First-principles data

cubic Sn3LaP4 in Pm-3m, cubic was studied in SCAN (remark: doubtful: the cell and its end members may not have kept one structure), where its energy of mixing ΔE_mix (reference states: SnP and LaP, both in space group Fm-3m) equals 112.4 meV atom⁻¹.